{"compound": "orthorhombic Mg-Rh-In compound MgRhIn4", "space_group": "Pmma, orthorhombic", "method": "r²SCAN", "unscreened plasma energy of free electrons [eV]": 4.38, "least unscreened plasma energy over polarisations [eV]": 3.84, "lowest plasmon [eV]": 12.44, "plasmonic quality −ε1/ε2 at 633 nm": 0.31, "sunlight absorbed by an opaque piece [%]": 35, "daylight through a 10 nm film [%]": 15}
{"compound": "hexagonal Ca-Pt-Al compound CaPtAl9", "space_group": "P63/mmc, hexagonal", "method": "r²SCAN", "unscreened plasma energy of free electrons [eV]": 4.34, "least unscreened plasma energy over polarisations [eV]": 4.22, "lowest plasmon [eV]": 15.38, "plasmonic quality −ε1/ε2 at 633 nm": 0.30, "sunlight absorbed by an opaque piece [%]": 32, "daylight through a 10 nm film [%]": 12}
{"compound": "Sc3NiC4", "space_group": "Immm", "method": "r²SCAN", "unscreened plasma energy of free electrons [eV]": 2.65, "least unscreened plasma energy over polarisations [eV]": 1.61, "lowest plasmon [eV]": 13.13, "plasmonic quality −ε1/ε2 at 633 nm": 0.16, "sunlight absorbed by an opaque piece [%]": 52, "daylight through a 10 nm film [%]": 45}
{"compound": "hexagonal Ti-Ru-Al compound Ti2RuAl3", "space_group": "P63/mmc, hexagonal", "method": "r²SCAN", "unscreened plasma energy of free electrons [eV]": 2.69, "least unscreened plasma energy over polarisations [eV]": 1.87, "lowest plasmon [eV]": 18.23, "plasmonic quality −ε1/ε2 at 633 nm": 0.22, "sunlight absorbed by an opaque piece [%]": 42, "daylight through a 10 nm film [%]": 23}
{"compound": "monoclinic Ag-Au-Al compound Ag2AuAl", "space_group": "C2/m, monoclinic", "method": "r²SCAN", "unscreened plasma energy of free electrons [eV]": 7.94, "least unscreened plasma energy over polarisations [eV]": 7.23, "plasmonic quality −ε1/ε2 at 633 nm": 0.86, "sunlight absorbed by an opaque piece [%]": 23, "daylight through a 10 nm film [%]": 29, "width of hyperbolic range [eV]": 0.00}
{"compound": "Zr5PdBi3", "space_group": "P63/mcm", "method": "r²SCAN", "unscreened plasma energy of free electrons [eV]": 2.88, "least unscreened plasma energy over polarisations [eV]": 1.92, "lowest plasmon [eV]": 16.39, "sunlight absorbed by an opaque piece [%]": 46, "daylight through a 10 nm film [%]": 27, "width of hyperbolic range [eV]": 0.00}
{"compound": "La3Cu2Ag", "space_group": "P-3m1", "method": "r²SCAN", "unscreened plasma energy of free electrons [eV]": 4.70, "least unscreened plasma energy over polarisations [eV]": 4.48, "lowest plasmon [eV]": 10.86, "plasmonic quality −ε1/ε2 at 633 nm": 0.17, "sunlight absorbed by an opaque piece [%]": 41, "daylight through a 10 nm film [%]": 30}
{"compound": "tetragonal Mg-Pt-Zn compound Mg6PtZn", "space_group": "I4/mmm, tetragonal", "method": "r²SCAN", "unscreened plasma energy of free electrons [eV]": 6.61, "least unscreened plasma energy over polarisations [eV]": 5.64, "lowest plasmon [eV]": 11.84, "plasmonic quality −ε1/ε2 at 633 nm": 1.5, "sunlight absorbed by an opaque piece [%]": 19, "daylight through a 10 nm film [%]": 22}